First-principles data

ordered CdSe0.5Te0.5 (P-6m2) by GGA-PBEsol -> density 7.152 g/cm³, mean distance to the nearest neighbour 2.899 Å, lattice constant a 4.111 Å, lattice constant c 6.845 Å, mean distance from the Cd site to its 8 nearest neighbours 3.051 Å
cubic perovskite KNiF3 (Pm-3m), -1.2% uniaxial strain along [110] by GGA-PBE -> density 3.873 g/cm³, mean distance to the nearest neighbour 2.185 Å, shortest distance from K to its first shell of neighbours 2.832 Å, longest distance from K to its first shell of neighbours 2.882 Å, mean transverse strain 0.381 % [experimental value: unstrained KNiF3 (cubic perovskite, Pm-3m): density 3.986 g/cm³ (298 K, X-ray density)]
Sc2Ga3AlN6 (P2/m) by GGA-PBE -> density 5.552 g/cm³, mean distance to the nearest neighbour 2.137 Å, lattice constant a 5.289 Å, lattice constant b 3.081 Å, lattice constant c 7.528 Å, β of the conventional cell 90.28 °
Hf3Cr3CN5 (P3m1) by GGA-PBE -> density 10.25 g/cm³, mean distance to the nearest neighbour 2.143 Å, lattice constant a 3.131 Å, lattice constant c 14.76 Å, mean distance from the Cr site to its 6 nearest neighbours 2.141 Å
FeCoB2 (I-4m2) by GGA-PBEsol -> density 7.356 g/cm³, mean distance to the nearest neighbour 1.941 Å, lattice constant a 2.908 Å, lattice constant c 14.56 Å, mean distance from the Fe site to its 7 nearest neighbours 2.137 Å
ZnMn2Se4 (Fd-3m), +0.5% uniaxial strain along [001] by GGA-PBEsol -> density 5.700 g/cm³, mean distance to the nearest neighbour 2.455 Å, shortest distance from Mn to its first shell of neighbours 2.522 Å, longest distance from Mn to its first shell of neighbours 2.529 Å, mean transverse strain -0.183 %
NaGaTe2 (R3m) by rev-vdW-DF2 -> density 4.488 g/cm³, mean distance to the nearest neighbour 2.980 Å, lattice constant a 5.110 Å, lattice constant c 17.08 Å, mean distance from the Na site to its 6 nearest neighbours 3.256 Å
NaAgTaNbO6 (R3) by GGA-PBEsol -> density 6.393 g/cm³, mean distance to the nearest neighbour 2.003 Å, lattice constant a 5.345 Å, lattice constant c 15.77 Å, mean distance from the Ag site to its 6 nearest neighbours 2.445 Å
Mo4SeS (P-3m1) by rev-vdW-DF2 -> density 8.471 g/cm³, mean distance to the nearest neighbour 2.533 Å, lattice constant a 3.080 Å, lattice constant c 23.61 Å, mean distance from the Mo site to its 6 nearest neighbours 2.641 Å
ordered Sn0.75Ge0.25O2 (I-42m) by GGA-PBE -> density 6.810 g/cm³, mean distance to the nearest neighbour 1.955 Å, lattice constant a 5.005 Å, lattice constant c 10.84 Å, mean distance from the Sn site to its first shell of neighbours 2.132 Å
La3BiAl2O9 (P4/mmm) by GGA-PBE -> density 6.843 g/cm³, mean distance to the nearest neighbour 2.101 Å, lattice constant a 4.100 Å, lattice constant c 11.89 Å, mean distance from the Bi site to its 6 nearest neighbours 2.142 Å
ZrVC2 (R-3m) by GGA-PBEsol -> density 6.478 g/cm³, mean distance to the nearest neighbour 2.163 Å, lattice constant a 3.115 Å, lattice constant c 15.21 Å, mean distance from the V site to its 6 nearest neighbours 2.123 Å